First-principles data

Compound  Case  Functional  Br-H distance (breaking bond) [Å]  Br-H Mayer bond order (breaking bond)  Rh-Br distance (forming bond) [Å]  Rh-Br Mayer bond order (forming bond)  Rh-H distance (forming bond) [Å]  Rh-H Mayer bond order (forming bond)
transition state of the gas-phase oxidative addition Rh(C2H4)2(acac) + HBr → RhH(C2H4)2(acac)Br  singlet path; acac: acetylacetonate  ωB97X-D3(BJ)  1.88  0.31  2.64  0.64  1.57  0.58